ωB97M-V/SMD//B3LYP-D4 run on third transition state in the aqueous cleavage of the Si-N bond of Si(NH2)2-NH in the ring Si(NH2)2NH(SiH2NH)2 (a cluster model of silicon nitride) by HF with H3O⁺, 3 further explicit waters, etchant at 1 mol/L, its parts already together, associative path; at this point: 2 H transfers finished: Wiberg bond index of the Si–N bond to the leaving group = 0.64, IAO atomic charge at the Si centre = 1.76 e, IAO partial charge of the leaving nitrogen atom = -1.19 e
ωB97M-V/SMD//B3LYP-D4 run on second intermediate (IM2) in Si-N bond cleavage by H3PO4(aq) in silicon nitride modeled as the cluster Si(NH2)3-N(SiH3)2, 3 further explicit waters, etchant at 1 mol/L, associative path; at this point: adduct finished: Wiberg bond index of the Si–N bond to the leaving group = 0.70, IAO atomic charge at the Si centre = 1.73 e, IAO partial charge of the leaving nitrogen atom = -1.33 e, Wiberg bond order (WBO) of the new silicon–oxygen bond = 0.67
ωB97M-V/SMD//B3LYP-D4 run on sixth intermediate in the aqueous cleavage of the Si-N bond of Si(NH2)2F-N(SiH3)2 (a cluster model of silicon nitride) by water, 3 further explicit waters, in pure water, associative path; at this point: adduct finished: Wiberg bond index of the Si–N bond to the leaving group = 0.36, IAO atomic charge at the Si centre = 1.79 e, IAO partial charge of the leaving nitrogen atom = -1.08 e
ωB97M-V/SMD//B3LYP-D4 run on the second transition state in the aqueous cleavage of the Si-N bond of Si(OH)3-NHSiF3 (a cluster model of silicon nitride) by HF2⁻, 3 further explicit waters, etchant at 1 mol/L, associative path; at this point: 2 H transfers finished: Wiberg bond index of the Si–N bond to the leaving group = 0.70, IAO atomic charge at the Si centre = 1.89 e, IAO partial charge of the leaving nitrogen atom = -1.23 e
ωB97M-V/SMD//B3LYP-D4 run on third transition state in the aqueous cleavage of the Si-N bond of Si(NH2)2F-NHSiH3 (a cluster model of silicon nitride) by HO2⁻ (keeping its O-O bond), 3 further explicit waters, etchant at 1 mol/L, associative path; at this point: Si-N breaks finished: Wiberg bond index of the Si–N bond to the leaving group = 0.08, IAO atomic charge at the Si centre = 1.87 e, IAO partial charge of the leaving nitrogen atom = -1.04 e
ωB97M-V/SMD//B3LYP-D4 run on first transition state in the aqueous cleavage of the Si-N bond of Si(NH2)2(OH)-NH2 (a cluster model of silicon nitride) by F⁻, 3 further explicit waters, etchant at 1 mol/L, associative path; at this point: Si-F forms finished: Wiberg bond index of the Si–N bond to the leaving group = 0.72, IAO atomic charge at the Si centre = 1.78 e, IAO partial charge of the leaving nitrogen atom = -1.01 e, Wiberg index of the developing Si···F bond = 0.18
ωB97M-V/SMD//B3LYP-D4 run on the eighth intermediate in the aqueous cleavage of the Si-N bond of Si(NH2)2(OH)-N(SiH3)2 (a cluster model of silicon nitride) by water (helped by H3PO4), 3 further explicit waters, etchant at 1 mol/L, associative path; at this point: adduct finished: Wiberg bond index of the Si–N bond to the leaving group = 0.42, IAO atomic charge at the Si centre = 1.75 e, IAO partial charge of the leaving nitrogen atom = -1.09 e
ωB97M-V/SMD//B3LYP-D4 run on first transition state in the aqueous cleavage of the Si-N bond of Si(OSi(OH)3)(OH)2-NHSiH3 (a cluster model of nitride with silica on it) by water, 3 further explicit waters, in pure water, associative path; at this point: Si-O forms finished: Wiberg bond index of the Si–N bond to the leaving group = 0.52, IAO atomic charge at the Si centre = 1.88 e, IAO partial charge of the leaving nitrogen atom = -0.95 e, Wiberg index of the developing Si···O bond = 0.20
ωB97M-V/SMD//B3LYP-D4 run on second transition state in the aqueous cleavage of the Si-N bond of Si(OH)3-N(SiH3)2 (a cluster model of silicon nitride) by water (helped by H2PO4⁻), 3 further explicit waters, etchant at 1 mol/L, associative path; at this point: Si-N breaks and H transfer finished: Wiberg bond index of the Si–N bond to the leaving group = 0.37, IAO atomic charge at the Si centre = 1.85 e, IAO partial charge of the leaving nitrogen atom = -1.10 e
ωB97M-V/SMD//B3LYP-D4 run on second activated complex in the rupture of the Si–N bond of Si(NH2)(OH)2–NHSiH3 (a cluster mimicking silicon nitride) by OH⁻ in aqueous medium, 3 further explicit waters, etchant at 1 mol/L, associative path; at this point: H transfer finished: Wiberg bond index of the Si–N bond to the leaving group = 0.75, IAO atomic charge at the Si centre = 1.80 e, IAO partial charge of the leaving nitrogen atom = -1.18 e
ωB97M-V/SMD//B3LYP-D4 run on fourth intermediate in the aqueous cleavage of the Si-N bond of Si(NH2)(OH)2-NH2 (a cluster model of silicon nitride) by HF with H3O⁺, 3 further explicit waters, etchant at 1 mol/L, its parts already together, associative path; at this point: adduct finished: Wiberg bond index of the Si–N bond to the leaving group = 0.46, IAO atomic charge at the Si centre = 1.90 e, IAO partial charge of the leaving nitrogen atom = -0.76 e, Wiberg bond order (WBO) of the new silicon–fluorine bond = 0.58
ωB97M-V/SMD//B3LYP-D4 run on TS3 of the aqueous SiF3-NH2 + HF reaction (Si–N cleavage, cluster model of SiN_x), 3 further explicit waters, etchant at 1 mol/L, associative path; at this point: Si-O forms finished: Wiberg bond index of the Si–N bond to the leaving group = 0.48, IAO atomic charge at the Si centre = 2.06 e, IAO partial charge of the leaving nitrogen atom = -0.78 e, Wiberg index of the developing Si···O bond = 0.04
ωB97M-V/SMD//B3LYP-D4 run on third transition state in the aqueous cleavage of the Si-N bond of SiF3-NHSiH3 (a cluster model of silicon nitride) by water (helped by NH4⁺), 3 further explicit waters, etchant at 1 mol/L, associative path; at this point: H transfer finished: Wiberg bond index of the Si–N bond to the leaving group = 0.62, IAO atomic charge at the Si centre = 1.98 e, IAO partial charge of the leaving nitrogen atom = -1.08 e
ωB97M-V/SMD//B3LYP-D4 run on first intermediate in the aqueous cleavage of the Si-N bond of Si(NHSiH3)(OSiH3)(OH)-NHSiH3 (a cluster model of silicon oxynitride) by acid hydrolysis with H3O⁺, 3 further explicit waters, etchant at 1 mol/L, associative path; at this point: adduct finished: Wiberg bond index of the Si–N bond to the leaving group = 0.43, IAO atomic charge at the Si centre = 1.80 e, IAO partial charge of the leaving nitrogen atom = -0.93 e
ωB97M-V/SMD//B3LYP-D4 run on fourth intermediate in the aqueous cleavage of the Si-N bond of Si(NH2)3-NHSiH3 (a cluster model of silicon nitride) by HF with H3PO4, 3 further explicit waters, etchant at 1 mol/L, its parts already together, associative path; at this point: adduct finished: Wiberg bond index of the Si–N bond to the leaving group = 0.67, IAO atomic charge at the Si centre = 1.78 e, IAO partial charge of the leaving nitrogen atom = -1.19 e
ωB97M-V/SMD//B3LYP-D4 run on intermediate state in Si-N bond cleavage by OH⁻(aq) in SiCN represented by the cluster Si(OH)3-N(CH3)2, 3 further explicit waters, etchant at 1 mol/L, associative path; at this point: adduct finished: Wiberg bond index of the Si–N bond to the leaving group = 0.30, IAO atomic charge at the Si centre = 1.81 e, IAO partial charge of the leaving nitrogen atom = -0.47 e
ωB97M-V/SMD//B3LYP-D4 run on second activated complex formed as H3PO4 splits the silicon–nitrogen bond of Si(NH2)3-N(CH3)SiH3 (a cluster mimicking SiCN) in aqueous solution, 3 further explicit waters, etchant at 1 mol/L, associative path; at this point: 2 H transfers finished: Wiberg bond index of the Si–N bond to the leaving group = 0.61, IAO atomic charge at the Si centre = 1.72 e, IAO partial charge of the leaving nitrogen atom = -0.93 e
ωB97M-V/SMD//B3LYP-D4 run on first intermediate in the aqueous cleavage of the Si-N bond of SiF3-N(SiH3)2 (a cluster model of silicon nitride) by F⁻, 3 further explicit waters, etchant at 1 mol/L, associative path; at this point: adduct finished: Wiberg bond index of the Si–N bond to the leaving group = 0.73, IAO atomic charge at the Si centre = 1.99 e, IAO partial charge of the leaving nitrogen atom = -1.34 e
ωB97M-V/SMD//B3LYP-D4 run on the second transition state in the aqueous cleavage of the Si-N bond of SiF3-NHSiH3 (a cluster model of silicon nitride) by H2F3⁻, 3 further explicit waters, etchant at 1 mol/L, associative path; at this point: H transfer finished: Wiberg bond index of the Si–N bond to the leaving group = 0.61, IAO atomic charge at the Si centre = 2.04 e, IAO partial charge of the leaving nitrogen atom = -1.07 e
ωB97M-V/SMD//B3LYP-D4 run on the second intermediate in the aqueous cleavage of the Si-N bond of Si(NH2)2F-NHSiH3 (a cluster model of silicon nitride) by F⁻, 4 further explicit waters, etchant at 1 mol/L, associative path; at this point: adduct finished: Wiberg bond index of the Si–N bond to the leaving group = 0.75, IAO atomic charge at the Si centre = 1.81 e, IAO partial charge of the leaving nitrogen atom = -1.20 e, Wiberg bond order (WBO) of the new silicon–oxygen bond = 0.69
ωB97M-V/SMD//B3LYP-D4 run on second transition state in the aqueous cleavage of the Si-N bond of Si(NHSiH3)2(NH2)-NH2 (a cluster model of silicon nitride) by HF with H3O⁺, 3 further explicit waters, etchant at 1 mol/L, its parts already together, associative path; at this point: 2 H transfers finished: Wiberg bond index of the Si–N bond to the leaving group = 0.43, IAO atomic charge at the Si centre = 1.76 e, IAO partial charge of the leaving nitrogen atom = -0.77 e
ωB97M-V/SMD//B3LYP-D4 run on second activated complex formed as HF splits the silicon–nitrogen bond of Si(CH3)3-NHSiH3 (a cluster mimicking SiCN) in aqueous solution, 3 further explicit waters, etchant at 1 mol/L, associative path; at this point: Si-N breaks finished: Wiberg bond index of the Si–N bond to the leaving group = 0.22, IAO atomic charge at the Si centre = 1.54 e, IAO partial charge of the leaving nitrogen atom = -0.97 e
ωB97M-V/SMD//B3LYP-D4 run on fifth transition state in the aqueous cleavage of the Si-N bond of Si(NH2)2F-NHSiH3 (a cluster model of silicon nitride) by H3PO4, 1 further explicit water, etchant at 1 mol/L, associative path; at this point: H transfer finished: Wiberg bond index of the Si–N bond to the leaving group = 0.58, IAO atomic charge at the Si centre = 1.79 e, IAO partial charge of the leaving nitrogen atom = -1.08 e
ωB97M-V/SMD//B3LYP-D4 run on third transition state in the aqueous cleavage of the Si-N bond of Si(NH2)F2-NHSiH3 (a cluster model of silicon nitride) by HF with H3O⁺, 3 further explicit waters, etchant at 1 mol/L, its parts already together, associative path; at this point: H transfer finished: Wiberg bond index of the Si–N bond to the leaving group = 0.63, IAO atomic charge at the Si centre = 1.94 e, IAO partial charge of the leaving nitrogen atom = -1.07 e